First-principles data

crystal, space group, system, theory, remark, result
the reaction SiF3* → SiF2* + F* on Si-terminated Mo5Si3(110), -, -, optB88-vdW//rev-vdW-DF2, the same calculation in rev-vdW-DF2 missed its lab check, barrier height from the adsorbed reactant to the transition state 0.62 eV
Ge-doped antipolar orthorhombic Pbca Hf0.5Zr0.5O2 with 6.25% of the cation sites occupied by Ge, -, "clamped to the polar phase's (111) plane at 0% biaxial strain, in its own lowest orientation, one quasi-random Hf15Zr15Ge2O64 cell", r²SCAN+rVV10, not checked against measurements, "pseudocubic lattice parameter, shortest axis 5.006 Å; second-longest pseudocubic lattice parameter 5.061 Å; longest pseudocubic lattice parameter 5.239 Å"
3C-SiC, "F-43m, No. 216", "Zn incorporated on the Si sublattice, charge -2, no free-carrier scattering, 1e20 defects/cm³, 300 K, relaxation-time approximation", PBEsol (partly with r²SCAN force constants) + T-matrix and Boltzmann transport, the same calculation in r2SCAN missed its lab check on dopants that give free carriers; the defect's scattering is probably a little low; may not be converged in the phonon mesh, phonon frequency at 50% cumulative lattice thermal conductivity 2.7 THz; phonon mean free path (MFP) at which cumulative κ reaches 50% of the total 1000 nm
free-standing (111) slab of polar orthorhombic (Pca21) Hf0.5Zr0.5O2 with 5 cation layers, -, "polar axis c, Hf and Zr in alternate planes, with 4 × (O replaced by NH) on each face per 45 Å² cell", r²SCAN+rVV10, not checked against measurements, bulk-normalized polar displacement at the slab center (component along the bulk polarization) 76 %; in-plane polar displacement of cations relative to anions at the film centre (magnitude) 0.222 Å; out-of-plane cation displacement relative to the anions at the slab centre (towards the positive face) 0.062 Å
isolated neutral Fe–Ag atom pair, -, "lowest electronic state found, spin-unrestricted", scalar-relativistic r²SCAN, -, number of unpaired electrons (nα − nβ) at r = 0.35 Å 1; number of unpaired electrons (nα − nβ) at r = 0.4 Å 1; number of unpaired electrons (nα − nβ) at r = 0.45 Å 1; number of unpaired electrons (nα − nβ) at r = 0.5 Å 3; number of unpaired electrons (nα − nβ) at r = 0.6 Å 3; number of unpaired electrons (nα − nβ) at r = 0.7 Å 3
amorphous SiO2 film surface with an areal OH density of 4.1/nm², -, "reaction Ru(dmbd)(CO)3 → Ru(dmbd)(CO)2* + CO (Ru(dmbd)(CO)3 = tricarbonyl(2,3-dimethylbutadiene)ruthenium) at a full inhibitor layer of acetic acid (bound by AcOH + OH* → C2H3O2* + H2O; 3.4 per nm²), less one molecule per cell,, 1.45 nm² cell", r²SCAN+rVV10, one patch of a glass that a learned potential made; the slab has a lower form, reacting Ru-O distance at the transition state 2.80 Å; reacting Ru-C distance at the transition state 3.01 Å
a-HfO2 between two TaN(001) contacts (4.8 extra O/nm²), -, O atom (bonded to 3 Hf at 2.09 to 2.15 Å; 4.3 Å into the amorphous HfO2 from the electrode's outer plane) in a stack, LAK ΔSCF on r²SCAN geometries, "atoms' shifts narrowly missed their lab check; one small model of the interface; the stack has a lower, rebuilt form; the shift's zero is unsure by a few tenths of an eV", O 1s binding energy shift relative to the average in amorphous HfO2 at 3 to 5.5 Å from the metal -0.27 eV
"Sn-doped 4H-SiC (P6₃mc, 1.56% of C sites substituted, 7.6×10²⁰ cm⁻³)", -, "periodic array of neutral dopants, site beside 4 Si (hexagonal), at the undoped r2SCAN lattice, site symmetry 3m, no spin-orbit coupling", TASK on r²SCAN geometries, "not checked against measurements; another form is close in energy, and other methods may prefer it", energy shift on doping of the lowest component of the split conduction band minimum -0.223 eV; spectral weight of the lowest level formed by splitting of the conduction band edge Ec 29 %; energy shift on doping of the second-lowest component of the split conduction band minimum 0.034 eV; fraction of conduction-band-edge spectral weight in the second lowest of the split levels 65 %
amorphous hydrogenated silicon carbonitride (a-SiCN:H) containing 39 at.% hydrogen (Si36N22C28H54 model), -, "reaction Si-H + H2S → Si-SH + H2 of one molecule with one Si-H bond, at one 1.49 Å bond picked as typical, with the attacked Si bonded to H at 1.49, N at 1.74, N at 1.75 and C at 1.88 Å, and the leaving H to 1 Si, before the molecule comes", r²SCAN+rVV10, the glass is a bond-switching model, attacked-Si Bader charge 2.90 e; Bader charge on the leaving H atom -0.68 e
aluminum arsenide AlAs, -, Cu incorporated on the Al sublattice, DFT-HSE06, this method missed its lab check on levels, "ZPL of the conduction-band-to-defect transition (initial charge state -1) 0.94 eV; relaxation energy for electron capture in charge state -1 0.16 eV; avg. phonon energy (e⁻ capture at q = -1) 39 meV; lower bound on the Huang–Rhys factor S for electron capture in charge state -1 4.0; classical NMP barrier (e⁻ capture, initial charge state -1) 0.98 eV; vertical emission energy for radiative electron capture by the -1 state 0.79 eV"
"monoclinic Hf0.5Zr0.5O2, space group P21/c, doped with nickel (6.25% of cation sites) and containing 3.12% compensating oxygen vacancies", -, "stress-free, one quasi-random Hf15Zr15Ni2O62 cell", DFT-r2SCAN, -, "direction-averaged clamped-strain static permittivity 18.0; smallest principal value of εr^S (static) 15.2; intermediate principal static dielectric constant (strain-clamped) 18.9; maximum principal static dielectric constant, strain-clamped 20.0"
wurtzite AlN with Si on 2.08% of the cation sites and C on 2.08% of the anion sites, -, "stress-free, one quasi-random Al47SiCN47 cell, single domain", DFT-r2SCAN, not checked against measurements, elastic stiffness C11 408 GPa; elastic stiffness C12 137 GPa; elastic stiffness C13 104 GPa; elastic stiffness C33 384 GPa; elastic stiffness C44 123 GPa
isolated neutral Cr–Ni atom pair, -, "lowest electronic state found, head-on collision, by centre-of-mass energy", scalar-relativistic PBE0, not checked against measurements, apsis of the collision at 1000 eV 0.516 Å; apsis of the collision at 3000 eV 0.3595 Å
amorphous HfO2 film surface with an areal OH density of 6.7/nm², -, "reaction Hf(MeCp)2Me2 → Hf(MeCp)2Me* + Me* (Hf(MeCp)2Me2 = dimethylbis(methylcyclopentadienyl)hafnium), 1.19 nm² cell", ωB97M-V//r²SCAN+rVV10, r2SCAN+rVV10 missed its lab check on barriers; a lower path may exist; one patch of a glass that a learned potential made; other bonds change too, transition-state energy referenced to the reactants at infinite separation 0.00 eV
reaction Al(N(CH3)2)(Cp)* → Al(N(CH3)2)* + (Cp)* on Al-terminated RuAl(100), -, -, optB88-vdW//rev-vdW-DF2, this method puts whole depositions too far uphill, "reaction energy relative to isolated adsorbed species, without coadsorbate interactions 0.11 eV"
the reaction SiI3OC(CH3)(CHC(CH3)(O))* → SiI2OC(CH3)(CHC(CH3)(O))* + I* on Si-terminated MnP-type RhSi(011) (axes b < a < c), -, -, RPBE//rev-vdW-DF2, -, "Ea,app (from the gas-phase reactant) -0.05 eV"
the gas-phase dissociative electron attachment e⁻ + AsHEt → AsH + C2H5⁻, -, -, ωB97M-V//ωB97X-D3(BJ), not checked against measurements, minimum energy thermochemically required for the reaction at 0 K 2.64 eV
gaseous Ir(dmp)3, -, dmp: 3-dimethylaminopropyl, ωB97M-V//PBE0-D3(BJ), -, multiplicity (2S + 1) of the ground state 1
"Ga-doped, O-deficient tetragonal ZrO2 (P42/nmc) with Ga on 6.25% of cation sites and compensating vacancies on 1.56% of O sites", -, "clamped to the polar phase's (111) plane at +1% biaxial strain, in its own lowest orientation, one quasi-random Zr30Ga2O63 cell", r²SCAN+rVV10, -, ρ 5.968 g/cm³; effective frequency of the polar lattice vibrations 200 cm⁻¹
Si, Fd-3m, "ordered alloy with As on 1 of 16 Si sites, neutral Si15As cell of symmetry F-43m, in tension along [111], other stresses relaxed", DFT-r2SCAN, -, volume change at 1% tensile strain 0.5 %; volume change at 2.5% tensile strain 1.3 %; volume change at 5% tensile strain 2.9 %; volume change at 7.5% tensile strain 4.7 %; volume change at 10% tensile strain 6.5 %; volume change at 12.5% tensile strain 8.6 %
bare (110)-oriented tungsten surface, -, "ordered monolayer of the sulfonic acid C8H18O3S (R-SO3H → RSO3* + ½ H2, R = octyl), 4.04 molecules per nm², 2 per cell", rev-vdW-DF2, this kind of calculation missed its lab check, "film thickness from the topmost atom of the uncoated substrate to the topmost atom of the monolayer, ignoring hydrogen 10.6 Å"
Si0.5Ge0.5(100)(2×1) with two H per dimer (one on each atom), -, "etch step (*Ge)2(*SiH)Ge(OH) + H2O(g) → (*Ge)(*SiH)Ge(OH)2 + *GeH (H2O breaking the Ge-Ge back bond), 1.22 nm² cell", RPBE//r²SCAN+rVV10, not checked against measurements; one random arrangement of the alloy, pre-reaction adsorption energy (negative = favorable) -0.03 eV; energy of the product state with respect to the non-interacting reactants 0.79 eV
amorphous In-Ga-Zn oxide (In:Ga:Zn = 1:3:6), -, "O atom (bonded to 1 Ga and 2 Zn; 3.01 Å from the defect) at an O vacancy holding one H (charge +1; as H on metal; the missing O was bonded to 2 Ga and 1 Zn; nearest metals Ga at 1.8 Å, Zn at 2.3 Å, Ga at 2.3 Å, Zn at 3.1 Å and Ga at 3.1 Å)", DFT-r2SCAN, such values missed their lab check; a learned potential made the glass, ¹⁷O C_Q 5.00 MHz; asymmetry parameter η of the electric field gradient tensor 0.33
reaction Pt(MeCp)(CH3)3* → Pt(CH3)3* + (MeCp)* on Si-terminated PtSi(011) (axes b < a < c), -, -, harmonic transition-state theory on RPBE//rev-vdW-DF2, further bonds break past the saddle, "log10 of the forward rate constant in s⁻¹ at 200 °C 2.8; log10 of the forward rate constant in s⁻¹ at 300 °C 4.4; log10 of the forward rate constant in s⁻¹ at 400 °C 5.5; log₁₀(k_−1/s⁻¹), reverse step, per site with θ = 1 for each reacting adsorbate, T = 300 °C -9.4; log10 of the reactive sticking coefficient at 300 °C -15.0"
hydrogen-terminated GaN(000-1) surface, -, "neutral C atom on N's site, H on three top atoms in four, 1.05 nm² cell", r²SCAN+rVV10, the polar slab has an unscreened field, Bader charge of the C atom (in the top atomic layer (a covered site)) -1.24 e; Bader charge of the C atom (in the top atomic layer (a threefold site)) -1.35 e; Bader charge of the C atom (in the third atomic layer) -1.55 e; Bader charge of the C atom (in the fifth atomic layer) -1.50 e
CH2CHCH2O_ads on rhodium (111), -, -, r²SCAN+rVV10//rev-vdW-DF2, the same calculation in rev-vdW-DF2 missed its lab check; the slab's lower magnetic state isn't used, "formation energy relative to CH4(g), H2O(g) and H2(g) 2.73 eV"
amorphous InGaZnO4 (cooled at 270 K/ps), -, "Zn atom (bonded to 5 O; to 6 O without the defect; 2.28 Å from the defect) at interstitial H (charge -1; as a hydroxyl; nearest metals Zn at 2.2 Å, Zn at 2.3 Å, In at 2.5 Å, In at 2.6 Å and In at 2.7 Å)", DFT-r2SCAN, "not checked against measurements; a learned potential made the glass; metals trap two of the electrons, and in HSE06 such forms are almost never as stable as charge +1; includes a lasting rearrangement of the glass; without the cell's charged background, about 0.2 eV higher per unit of positive charge; with the core hole its sign may differ", initial-state ΔBE(Zn 1s) vs. the Zn mean in the defect-free film 0.03 eV; initial-state Zn 1s core-level shift (CLS) from the same atom's binding energy in the pristine structure 0.20 eV
MoOF4_ads on molybdenum (111), -, -, detailed balance with unit sticking on r²SCAN+rVV10//rev-vdW-DF2, "the same calculation in rev-vdW-DF2 missed its lab check on binding energies; some starts fell apart, so it may be short-lived", log10 of the desorption rate constant in s⁻¹ at 200 °C -39.3; log10 of the desorption rate constant in s⁻¹ at 300 °C -29.4; log10 of the desorption rate constant in s⁻¹ at 400 °C -22.4
O vacancy with added 2 F near the interface of amorphous SiO2 on amorphous InGaZnO4 (model 2), -, 5.7 Å into the amorphous SiO2 from interface 1, HISS, one site in one model; not checked against measurements, "passivation reaction energy referenced to F2 molecules, with the Fermi level at mid-gap of amorphous InGaZnO4 (negative = exothermic) -8.85 eV; passivation energy by reaction with 2 HF molecules and release of H2, negative if exothermic, Fermi level at midgap of amorphous InGaZnO4 -2.77 eV"
the gas-phase dissociation GeMe3Cl⁻ (in loosely held pieces) → GeMe2Cl⁻ + CH3, -, -, ωB97M-V//ωB97X-D3(BJ), not checked against measurements; the ion is at best metastable; a dipole-bound anion wouldn't show in this basis, 0 K dissociation energy 0.94 eV
the gas-phase dissociation Si(nPr)Cl2⁺ → Si(nPr)Cl⁺ + Cl, -, -, ωB97M-V//ωB97X-D3(BJ), not checked against measurements, 0 K dissociation energy 4.60 eV
non-crystalline In–Ga–Zn oxide with [In]:[Ga]:[Zn] = 2:2:1, -, "O atom (bonded to 3 In and 1 Zn; 3.38 Å from the defect) at interstitial H (charge -1; as a hydroxyl; nearest metals In at 2.5 Å, In at 2.7 Å, Ga at 2.8 Å, In at 2.8 Å and In at 2.9 Å)", HSE06 on r²SCAN geometries, "such values missed their lab check; a learned potential made the glass; metals trap two of the electrons, and in HSE06 such forms are almost never as stable as charge +1", ¹⁷O C_Q -2.45 MHz